Simulation summary

YOI in P4/nmm, sheet, 1 layer
functional: LDA
remark: doubtful: it includes the strain energy of another functional's geometry
ΔH<sub>f</sub>: -3.1 eV atom⁻¹

Al<sub>3</sub>PAsSb in Cm
functional: r²SCAN
remark: doubtful: it includes the strain energy of another functional's geometry
ΔH<sub>f</sub>: -0.5 eV atom⁻¹

orthorhombic NiGe in Pnma
functional: PBEsol
remark: doubtful: it includes the strain energy of another functional's geometry
ΔH<sub>f</sub>: -0.3 eV atom⁻¹

Zn6SSe5 in Cm
functional: PBE
ΔH<sub>f</sub>: -0.7 eV atom⁻¹